Computed values

compound & space group & method & ratio of absorption cross-section to particle volume for a small sphere suspended in water at wavelengths of 400 to 700 nm [μm²/μm³] & ratio of absorption cross-section to particle volume for a small sphere suspended in water at wavelengths of 700 to 1350 nm [μm²/μm³] \\
\hline
orthorhombic Ta$_{3}$Nb$_{2}$W & Imma, orthorhombic & DFT-r2SCAN & 14 & 5.1 \\
Sr4NiRh2C5 & C2/m & DFT-r2SCAN & 19 & 7.9 \\
Ba2Ag4Sn3Sb & P-4m2 & DFT-r2SCAN & 22 & 7.9 \\
monoclinic Rh$_{3}$Te$_{4}$ & C2/m, monoclinic & DFT-r2SCAN & 18 & 5.2 \\
dysprosium palladium silicide (DyPd2Si) & Pnma & DFT-r2SCAN & 17 & 4.9 \\
HfPd9In2 & P4/mmm & DFT-r2SCAN & 13 & 4.6 \\
tetragonal AgAuIn & I4mm, tetragonal & DFT-r2SCAN & 15 & 2.2 \\
cubic ScMgNiIr & F$\bar{4}$3m, cubic & DFT-r2SCAN & 24 & 4.3 \\
ScIrPtZn & Pmmm & DFT-r2SCAN & 12 & 3.1 \\
orthorhombic Cu$_{2}$NiS$_{4}$ & Imma, orthorhombic & DFT-r2SCAN & 27 & 6.6 \\
BaZn2Ga & R-3m & DFT-r2SCAN & 16 & 8.1 \\
orthorhombic SrPd$_{3}$Ge$_{2}$ & Imma, orthorhombic & DFT-r2SCAN & 20 & 8.6 \\
tetragonal SrAg$_{2}$GaSn & I4mm, tetragonal & DFT-r2SCAN & 22 & 7.5 \\
tetragonal Ba$_{2}$AgAu$_{3}$Sb$_{4}$ & P$\bar{4}$m2, tetragonal & r2SCAN+rVV10 & 15 & 8.8 \\
orthorhombic Y$_{3}$Ga$_{9}$Al$_{2}$ & Immm, orthorhombic & DFT-r2SCAN & 10 & 3.0 \\
La2RhAu3 & Pmm2 & DFT-r2SCAN & 18 & 6.8 \\